{"compound": "Tl₂ZnI₄", "space_group": "P2₁", "method": "DFT-HSE06", "calculated bandgap [eV]": 3.55}
{"compound": "Na₂CeNpCl₈", "space_group": "P1̄", "method": "r2SCAN+U", "μ_0M [T]": 0.16}
{"compound": "Rb₂LiDyCl₆", "space_group": "P2₁/c", "method": "r2SCAN+rVV10", "valence-band separation E_v1 − E_v2 [eV]": 0.00}
{"compound": "Ba₄Ga₃Ge", "space_group": "Pmm2", "method": "DFT-r2SCAN", "cell volume per atom [Å3/atom]": 35.2}
{"compound": "Mn₂Al₅", "space_group": "C2/m", "method": "DFT-r2SCAN", "plasma energy ħω_p [eV]": 3.12, "root mean square (RMS) electron velocity on the Fermi surface [×10⁵ m/s]": 3.83, "interconnect figure of merit ρλ [×10⁻¹⁶ Ω m²]": 20.7, "minimum plasma energy ħω_p [eV]": 2.77, "ħω_p (max) [eV]": 3.35, "resistivity–mean free path product along the best axis [×10⁻¹⁶ Ω m²]": 18.1}
{"compound": "BaAgAl₆", "space_group": "P4/mmm", "method": "DFT-r2SCAN", "worst-axis ρ_0λ [×10⁻¹⁶ Ω m²]": 39.7}
{"compound": "MgTiCu₄Zn₂", "space_group": "P4/mmm", "method": "DFT-r2SCAN", "shortest Cu–Zn distance [angstrom]": 2.56, "shortest Ti–Cu distance [angstrom]": 2.56, "shortest Mg–Cu distance [angstrom]": 2.62}
{"compound": "Ba2Ga7Si", "space_group": "P-4m2", "method": "DFT-r2SCAN", "electron occupation of the 5p subshell per barium atom": 5.9, "occupied Ba 5p band centre relative to E_F [eV]": -13.81, "electron occupation of the 4s subshell per gallium atom": 1.1, "occupied Ga 4s band centre relative to E_F [eV]": -6.51, "electron occupation of the 4p subshell per gallium atom": 2.3, "occupied Ga 4p band centre relative to E_F [eV]": -3.42}
{"compound": "NiAsO₄·H₂O", "space_group": "C2/c", "method": "r2SCAN+U", "shortest H–O distance [angstrom]": 0.99, "shortest As–O distance [angstrom]": 1.69, "shortest Ni–O distance [angstrom]": 1.87}
{"compound": "ordered BaHf₀.₅Ti₀.₅O₃", "space_group": "P4mm", "method": "DFT-r2SCAN", "effective mass of holes in the a–b plane [mₑ]": 1.1}
{"compound": "Pd₂Zn", "space_group": "P3̄m1", "method": "DFT-r2SCAN", "spectral reflectance R(λ) at 450 nm [%]": 56, "spectral reflectance R(λ) at 550 nm [%]": 57, "spectral reflectance R(λ) at 633 nm [%]": 58, "spectral reflectance R(λ) at 650 nm [%]": 60}
{"compound": "FeIr₄Ga₃", "space_group": "P4/mmm", "system": "193Ir nuclear gamma resonance (NGR) spectrum", "method": "DFT-r2SCAN", "δ(Ir) relative to metallic Ir [mm/s]": -1.04}